Calculated properties

Calculations on In on N's site in Ta5N6 in P63/mcm with r2SCAN (remark: not checked against measurements; the ideal crystal is unstable in this method) yield an E$_{sol}$(In) vs. bulk In and N$_{2}$ of 5.77 eV.

Calculations on Fe substituting for Ga paired with Ca substituting for Ga in beta-gallium(III) oxide in C2/m, No. 12 (charge +1, spin 3/2, on the Ga site with 6 O at a mean 2.00 Å and the Ga site with 6 O at a mean 2.00 Å, about C1 symmetry, nucleus: O with 1 Fe at 1.74 Å, 1 Ga at 1.92 Å and 1 Ca at 2.28 Å, 1.74 Å from the atom with the most spin) with HSE06 (remark: the ground state is unsure) yield an isotropic hyperfine interaction with the oxygen-17 nucleus of -11.7 MHz, a uniaxial hyperfine constant b of the oxygen-17 nucleus (A∥ = a + 2b) of 10.2 MHz, a C$_{Q}$(¹⁷O) of -7.05 MHz, an asymmetry parameter of the electric-field-gradient (EFG) tensor of 0.14, a site spin magnetisation (Voronoi-cell integration) of 0.200 electrons and a N$_{s}$↑ − N$_{s}$↓ in the atom's PAW sphere of 0.005 electrons.

With r2SCAN, we obtain for an O atom (bonded to 1 Ga and 2 Zn; 2.90 Å from the defect) at interstitial H (charge -1; as a hydroxyl; nearest metals Ga at 2.3 Å, Zn at 2.6 Å, Ga at 2.6 Å, In at 2.8 Å and In at 2.8 Å) in amorphous phase of In-Ga-Zn-O with 2:1:3 cation stoichiometry (remark: such values missed their lab check; a learned potential made the glass; metals trap two of the electrons, and in HSE06 such forms are almost never as stable as charge +1; includes a lasting rearrangement of the glass) a ¹⁷O C_Q of 3.56 MHz and an EFG tensor asymmetry of 0.74.

Calculations on the reaction TiCpCl3* → TiCpCl2* + Cl* on Al-terminated γ-TiAl(110) precovered with 17.5 Al per nm² (A = 1.37 nm²) with harmonic transition-state theory on rev-vdW-DF2 (remark: this method missed its lab check on clean surfaces' barriers; may be too fast, as any rise to the separated fragments isn't counted) yield a log10 of the reactive sticking coefficient at 300 °C of 0.0.

With LDA on r2SCAN+rVV10 geometries, we obtain for a free-standing (111) film of 6 cation layers cut from polar orthorhombic (Pca21) Hf0.5Zr0.5O2 (polar axis c, Hf and Zr in alternate planes, with 1 × (OH⁻ added on the positive face and H⁺ added on the negative face), doped with 2 La for Hf and 1 O vacancy per 45 Å² cell, dopants in the middle layers) (remark: not checked against measurements; the doped film is only metastable; sensitive to the arrangement of H; its sign can depend on which middle layer the dopants took) a vacuum-level offset of the doped film minus that of the undoped film (positively polarized surface relative to negatively polarized surface) of 0.03 eV.

With rev-vdW-DF2, we obtain for the reaction HCl* → Cl* + H* on Rh(211) precovered with 5.6 Cl per nm² (1.07 nm² cell) (remark: this method missed its lab check on clean surfaces' barriers) an E$_{TS}$ − E$_{IS}$, with the adsorbed reactant as initial state of 0.08 eV and an E$_{a}$ of the reverse step, with the products adsorbed apart as the reference of 0.61 eV.

With LAK on r2SCAN geometries, we obtain for the F-43m SiGe host with zinc incorporated at 1.56% of the silicon lattice positions (3.7×10²⁰ cm⁻³) (non-SOC calculation, ordered alloy host at its undoped r2SCAN lattice constants, periodic neutral impurity array) (remark: not checked against measurements) a p/N$_{A}$ of 2.

Calculations on the F-43m AlP host with oxygen incorporated at 3.12% of the phosphorus lattice positions (7.6×10²⁰ cm⁻³) (without spin-orbit coupling, r2SCAN cell size and shape kept as before doping, periodically spaced neutral dopants, local point group 3m) with HSE06 on r2SCAN geometries (remark: not checked against measurements) yield a calculated mean height above the valence band edge of the majority-spin impurity band in the forbidden gap of 1.48 eV, a calculated lower edge of the spin-up (majority) impurity band in the bandgap relative to E$_{V}$ of 1.26 eV, a calculated top of the majority-spin in-gap impurity band relative to the VBM of 1.52 eV, a degree of filling of the spin-majority impurity band in the forbidden gap of 100 %, an O contribution to the majority-spin impurity band in the band gap of 12 % and a contribution of the atoms neighboring O to the majority-spin in-gap impurity band of 35 %.

With PBEsol, we obtain for the band of the antisymmetric Ga-N stretch of NH bonded to three Ga (mixed with the Ga-O stretch of OH bonded to Ga; 11 modes per cell) on GaN(10$\bar{1}$0) slab with a single H adsorbed on every top-layer N and a single OH on every top-layer Ga (simulation cell of 1.0 nm²) (remark: less sure, as it couples to atoms that were held) a harmonic band position averaged over modes with intensities as weights of 575 cm-1.

With r2SCAN, we obtain for an O atom (bonded to 2 In and 1 Ga; 3.62 Å from the defect) at an O vacancy (charge 0; the missing O was bonded to 3 In; nearest metals In at 1.9 Å, In at 1.9 Å, In at 2.5 Å, In at 3.0 Å and Ga at 3.4 Å) in amorphous phase of In-Ga-Zn-O with 3:2:1 cation stoichiometry (remark: not checked against measurements; a learned potential made the glass; with the core hole its sign may differ) a ΔE$_{B}$(O 1s, initial state) with respect to the pristine-film O average of -0.14 eV and a defect-induced initial-state shift in the O 1s binding energy of the same atom of -0.18 eV.

With r2SCAN, we obtain for Rh migration by the interstitial mechanism in HfN in Fm-3m a QTAIM (Bader) net atomic charge of Rh at the saddle point of -0.27 e, a magnetic moment of Rh at the transition state of 0 μB, a V$_{rel}$ (saddle point) of 24.8 Å3, a closest Rh-N contact in the saddle-point configuration of 2.06 Å and a closest Rh-Hf contact in the saddle-point configuration of 2.20 Å.

With HISS, we obtain for the H interstitial paired with W substituting for Hf in monoclinic hafnia (spin-polarized, total moment 1 μB at charge state 0 and 2 μB at charge state -1) a ΔQ (0/-1) of 3.34 amu^½ Å and a peak atomic displacement for the 0/-1 charge-state pair of 0.28 Å.

With r2SCAN on r2SCAN+rVV10 geometries, we obtain for 2H-WSe2 (P63/mmc) with Cl on 2.08% of the Se sites (6.7×10²⁰ cm⁻³) (bulk layered crystal, periodic array of neutral dopants, at the undoped r2SCAN+rVV10 lattice, no spin-orbit coupling) (remark: not checked against measurements) a Fermi energy referenced to the CBM (RBA, dopant-free host, same electron density) of 0.159 eV and a N(E$_{F}$) of the undoped host with rigid bands filled to the same electron concentration of 6.8e+21 per eV per cm³.

With HSE06, we obtain for Ga substituting for Zr in baddeleyite (zirconium dioxide) (charge 0, spin 1/2, about C1 symmetry, nucleus: Ga with 6 O at 1.91 to 2.16 Å, part of the defect, 2.16 Å from the atom with the most spin) (remark: a lower, rearranged state exists; the isotropic part lacks core polarization) a smallest-magnitude principal value of the ⁶⁹Ga hyperfine tensor of -39.3 MHz, an intermediate-magnitude principal value of the ⁶⁹Ga hyperfine tensor of -39.8 MHz and a ⁶⁹Ga A-tensor eigenvalue of largest magnitude of -41.7 MHz.

Calculations on tetragonal TiO$_{2}$ (titanium dioxide) in I4$_{1}$/amd, No. 141 (anatase structure) with r2SCAN yield a unit-cell parameter a of 3.777 Å and a c of 9.583 Å.

Calculations on vacancy-assisted Pt migration in hexagonal ZrB$_{2}$ (zirconium diboride) in P6/mmm, No. 191 (occupying the Zr lattice site, associated with a missing Zr atom) with PBEsol on r2SCAN geometries (remark: the same calculation in r2SCAN missed its lab check; may not be converged with the cell's size; an upper bound) yield an activation energy of diffusion at a fixed vacancy concentration of 4.19 eV.